Calculated properties

When amorphous indium zinc oxide (1:1 In:Zn) with one O replaced by F (at an O site originally bonded to Zn at 1.92 Å, Zn at 1.96 Å, Zn at 2.04 Å, In at 2.21 Å) is calculated with HISS (remark: a learned potential made the glass; not checked against measurements; one site in one model; includes a lasting rearrangement of the glass), the energy of the oxygen vacancy filling reaction with half a molecule of F$_{2}$ (defect charge 0 unfilled and +1 filled, Fermi level at the conduction band minimum, negative if favoured) is -5.16 eV and the energy of the oxygen vacancy filling reaction with half a molecule of F$_{2}$ (defect charge +2 unfilled and +1 filled, Fermi level at the conduction band minimum, negative if favoured) is -4.74 eV.
When ZrO$_{2}$:Ti (Pca2₁, Ti on 6.25% of cation sites) ((001) film at -2% biaxial strain, one quasi-random Zr30Ti2O64 cell, uniform polarization reversal through the tetragonal structure) is calculated with HSE06 on r2SCAN+rVV10 geometries (remark: not checked against measurements), the polarization reversal barrier is 40.8 meV per formula unit.
When an ordered monolayer of the thiol C18H38S (R-SH → RS* + H*, R = octadecyl, H* on a surface anion) on bare rutile TiO2(110) (3.49 molecules per nm², 2 per cell) is calculated with optB88-vdW on rev-vdW-DF2 geometries (remark: not checked against measurements; sensitive to the slab's thickness; protons moved, so the layer isn't quite the equation's product), the grafting energy per molecule from the vapour onto the ungrafted surface (favourable when negative) is -3.03 eV.
When the gas-phase reaction YCl2 → YCl + Cl is calculated with a collision-limit estimate on r2SCAN-D4//PBE0-D3(BJ) (remark: not checked against measurements), the log10 of the upper-bound first-order rate constant (s⁻¹) in the high-pressure limit at 200 °C is -40.2, the log10 of the upper-bound first-order rate constant (s⁻¹) in the high-pressure limit at 300 °C is -30.5 and the log10 of the upper-bound first-order rate constant (s⁻¹) in the high-pressure limit at 400 °C is -23.7.
We ran r²SCAN on a Zn atom (neighbours O at 1.93, 1.93, 1.94 and 2.05 Å; H at 1.69 Å; nearest metal Zn at 2.74 Å; 1.69 Å from the defect) at interstitial H (charge 0; as H on metal; nearest metals Zn at 1.7 Å, In at 2.1 Å, Zn at 2.6 Å, In at 2.8 Å and In at 3.0 Å) in amorphous multicomponent oxide with In, Ga and Zn cations in a mole ratio of 2:1:1 (remark: a learned potential made the glass; the structure isn't a minimum in HSE06; this form is never the stable one in HSE06) and found that its l = 0 component of the spin population in the atom's PAW augmentation sphere is -0.010 electrons, its l = 1 projected spin population in the atom's PAW augmentation sphere is -0.006 electrons and its d spin density integrated over the atom's PAW sphere is 0.104 electrons.
When CaIrSn$_{2}$ (Cmcm, #63) (r2SCAN structure, axes a < c < b) is calculated with r2SCAN+SOC + Boltzmann transport with a constant relaxation time (remark: the same calculation in r2SCAN missed its lab check on Hall coefficients for a constant mean free path), the low-field Hall coefficient R$_{0}$ for H ∥ a at T = 295 K is 5.52 ×10⁻¹⁰ m³/C, the weak-field ordinary Hall coefficient at 295 K with the magnetic field along the b axis is 6.77 ×10⁻¹⁰ m³/C, the low-field ordinary R$_{H}$ (295 K, H ∥ c) is 3.70 ×10⁻¹⁰ m³/C and the orientationally averaged weak-field ordinary Hall coefficient at 295 K is 5.33 ×10⁻¹⁰ m³/C.
We ran rev-vdW-DF2//r2SCAN+rVV10 on the reaction Hf(NMe2)4 → Hf(NMe2)3* + NMe2* (Hf(NMe2)4 = tetrakis(dimethylamido)hafnium) at a full inhibitor layer of trimethylamine (bound by NMe3 → C3H8N* + ½ H2; 3.2 per nm²), less one molecule per cell, on clean Ru(0001) (1.57 nm² cell) (remark: not checked against measurements; from a constrained structure, not a true saddle; the inhibitors move aside, over an unknown barrier) and found that its transition-state energy relative to the separated reactants is -0.01 eV, its ΔE‡ (from the adsorbed state) is 0.85 eV and its change in transition-state energy due to the inhibitor (inhibited − uninhibited, most favorable site on each) is 2.55 eV.
We ran scalar-relativistic r2SCAN on a two-atom system of uncharged K and Hg in free space (lowest electronic state found, positive if the Hg end is positive) and found that its dipole moment at R = 2.2 Å is -6.75 D, its dipole moment at R = 2.4 Å is 1.46 D, its dipole moment at R = 2.6 Å is 0.92 D, its dipole moment at R = 2.8 Å is 0.42 D, its dipole moment at R = 3 Å is 0.01 D and its dipole moment at R = 3.25 Å is -0.38 D.
When a Si atom (in H8NSi3; bonded to 3 H and N; Si-N 1.77 Å) of reacted trisilylamine (split into H8NSi3 (on O and Zn) and H (on Ga)) on clean amorphous InGaZnO$_{4}$ surface (coverage 0.86 per nm²) is calculated with HSE06 ΔSCF on r2SCAN+rVV10 geometries (remark: its lab check passed, but had no case like this; one small patch, and a learned potential made the glass; other products may be lower), the Si 2p3/2 XPS binding energy referred to the vacuum level of the surface before adsorption and calibrated to a single measured peak is 107.76 eV.
When the reaction O-H* + HBpin → O-B(pin)* + H2 (HBpin = pinacolborane) on amorphous Al2O3 with 7.2 OH per nm² (1.11 nm² cell) is calculated with ωB97M-V//r2SCAN+rVV10 (remark: not checked against measurements; one patch of a glass that a learned potential made; other bonds change too; the slab has a lower form), the ΔE, separated reactants → adsorbed products is -1.78 eV, the ΔE, separated reactants → separated products is -1.67 eV and the energy required to desorb the gaseous product is 0.11 eV.
When the reactant complex of the gas-phase protolysis MoH2Cp2 + HCl → MoH2CpCl + CpH (singlet) is calculated with ωB97X-D3(BJ), the entropy relative to the separated reactants at 298 K and 1 bar is -126.8 J/(mol K) and the Hirshfeld group charge Q of the atoms originating from the first reactant is 0.10 e.
When an O atom (bonded to 3 In and 1 Zn; 2.57 Å from the defect) at interstitial H (charge -1; as H on metal; nearest metals In at 1.8 Å, In at 1.9 Å, Zn at 2.2 Å, Zn at 2.9 Å and Zn at 3.2 Å) in amorphous multicomponent oxide with In, Ga and Zn cations in a mole ratio of 1:1:2 is calculated with r²SCAN (remark: such values missed their lab check; a learned potential made the glass; usually not the lowest form at this charge; includes a lasting rearrangement of the glass), the nuclear quadrupole coupling constant C_Q of ¹⁷O is -1.91 MHz and the quadrupole asymmetry parameter η is 0.65.
We ran rev-vdW-DF2 on scission of SiI$_{3}$CH$_{2}$CHCH$_{2}$* into SiI$_{2}$CH$_{2}$CHCH$_{2}$* and I* on the (100) face of the δ phase of Ni$_{2}$Si terminated by Ni (axes b < a < c) (remark: not checked against measurements) and found that its ΔE$_{rxn}$ (species adsorbed separately) is -2.30 eV.
When the gas-phase reaction cyclo[CH(SiH3)CHCHCHCH] → Cp + SiH3 is calculated with r2SCAN+rVV10//PBE0-D3(BJ), the reaction enthalpy at 298 K is 273.5 kJ mol⁻¹.
When an antipolar Pbca ZrO$_{2}$ (100) slab in vacuum (6 cation layers) (indexed on a 10.1 × 5.3 × 5.1 Å cell, 1×2 cell, bare) is calculated with one-shot HSE06 on r2SCAN+rVV10 orbitals and geometries (remark: not checked against measurements), the surface energy γ (mean of both faces) is 1.75 J/m², the relative energy with the bulk monoclinic (P21/c) phase set to zero is 542.8 meV per cation and the bulk energy of the parent phase with respect to monoclinic P21/c bulk is 54.5 meV per cation.
We ran rev-vdW-DF2 on Pt(CH$_{3}$)(CO)$_{2}$* on Si-terminated PtSi(011) (setting with b < a < c) and found that its minimum adsorbate–surface Pt–Si distance is 2.50 Å, its shortest platinum-platinum bond from adsorbate to surface is 3.07 Å, its maximum Pt–C bond distance in the adsorbate is 2.19 Å, its intramolecular C–H bond length of the adsorbed species is 1.09 Å and its intramolecular C–O bond length of the adsorbed species is 1.15 Å.
We ran ωB97M-V//ωB97X-D3(BJ) on dissociative electron attachment to gas-phase Fe(CO)$_{4}$(PH$_{3}$) producing Fe(CO)$_{4}$⁻ and PH$_{3}$ (remark: not checked against measurements; the double hybrid and the other functionals disagree) and found that its reaction threshold energy from thermochemistry at 0 K is -0.79 eV.
We ran scalar-relativistic PBE0 on a two-atom system of uncharged S and Cr in free space (lowest electronic state found, relative to the separate atoms) (remark: not checked against measurements) and found that its interatomic potential at 0.5 Å is 802.8 eV, its interatomic potential at 0.6 Å is 473.1 eV, its interatomic potential at 0.7 Å is 290.0 eV, its interatomic potential at 0.8 Å is 173.7 eV, its interatomic potential at 0.9 Å is 103.9 eV and its interatomic potential at 1 Å is 64.00 eV.
We ran ωB97M-V//ωB97X-D3(BJ) on the ligand-exchange pathway from TiI4 + Si2H6 to TiHI3 + SiH3SiH2I in the gas phase (remark: not checked against measurements) and found that its enthalpy of reaction at 298 K is 76.4 kJ mol⁻¹, its ΔG$_{rxn}$ (100 °C, 1 bar) is 60.9 kJ mol⁻¹, its ΔG$_{rxn}$ (200 °C, 1 bar) is 56.2 kJ mol⁻¹, its ΔG$_{rxn}$ (300 °C, 1 bar) is 51.4 kJ mol⁻¹ and its ΔG$_{rxn}$ (400 °C, 1 bar) is 46.5 kJ mol⁻¹.
When the recoil ejection of SiCl3 from the surface of Si(111) with an on-top H monolayer (one per top Si) plus an additional 2.6 HCl per nm² (kick along the outward normal to the group SiCl3 as a whole, which has 1 Si-Si bond to the surface and whose Si lies 0.82 Å below the highest atom, 1.15 nm² cell at 0 K) is calculated with r²SCAN (remark: Bader's method divides the host's own bonds unreliably), the atoms-in-molecules (AIM) charge on the kicked Si before the impulse is 1.85 e and the mean Bader charge ⟨q_Si⟩ of its bonding partners before the recoil is 0.08 e.
We ran HSE06-D3(BJ)//r2SCAN+rVV10 on the reaction [C5H7O2]* + WF6 → F* + [C5H7O2]WF5 at a full inhibitor layer of acetylacetone (enol) (bound by Hacac + NH2* → C5H7O2* + NH3; 3.4 per nm²), less one molecule per cell, on amorphous Si$_{3}$N$_{4}$ with 4.3×10¹⁴ cm⁻² NH$_{2}$ and 4.3×10¹⁴ cm⁻² NH (1.16 nm² cell) (remark: not checked against measurements; its edge-sharing tetrahedra may be unusually reactive; one patch of a glass that a learned potential made; the slab has a lower form) and found that its ΔE, separated reactants → adsorbed products is 0.09 eV and its ΔE, separated reactants → separated products is -0.03 eV.
When a single Mo adatom on Ta(110) with Sn in a quarter of its top layer is calculated with transition-state theory on r2SCAN+rVV10 (remark: not checked against measurements; the added element's arrangement is assumed), the hopping rate per path in the easiest direction at 25 °C is 8.1e-13 s⁻¹, the hopping rate per path in the easiest direction at 100 °C is 8.7e-08 s⁻¹, the hopping rate per path in the easiest direction at 250 °C is 0.047 s⁻¹ and the hopping rate per path in the easiest direction at 400 °C is 72 s⁻¹.
When the reaction C2H4(g) → C2H4* (addition to dangling bonds; one C atom bonds to the bare site) at a bare C atom on otherwise H-covered 4H-SiC(000-1) (a neighbouring C bears H, 0.98 nm² cell) is calculated with HSE06-D3(BJ)//r2SCAN+rVV10 (remark: not checked against measurements), the pre-reaction adsorption energy, negative when bound is -0.26 eV and the reaction energy relative to the separated reactants is -1.02 eV.
When an O atom (bonded to 3 Hf at 2.06 to 2.22 Å; 1.7 Å from the defect's centre; 2.6 Å into the amorphous HfO2 from the interface) at an O vacancy (charge +2; 4.1 Å into the amorphous HfO2 from the interface) in a stack of a-HfO$_{2}$-coated a-Al$_{2}$O$_{3}$ is calculated with HSE (remark: one small model of the interface), the net charge on O from ground-state IAO population analysis is -0.79 e.